Computed values

At the PBEsol level, the band of the wag of SbH2 bonded to Ge (one mode per cell) at the reacting site after the step SbH3(g) → SbH2* + H* (at the two atoms of one dimer (bare Ge and bare Ge)) on otherwise H-passivated Si(001)-(2×1) surface (lateral cell size 2.4 nm²) (remark: the product may have lower forms) shows a harm. freq. of 474 1/cm.

At the rev-vdW-DF2 level, the band of the O-H stretch of weakly hydrogen-bonded OH bonded to Si (4 modes per cell) on α-cristobalite SiO2(101) with 4.9 single silanols per nm² (1.6 nm² cell) (remark: such values missed their lab check in r2SCAN+rVV10) shows a mean harmonic wavenumber weighted by IR intensity of 3538 1/cm.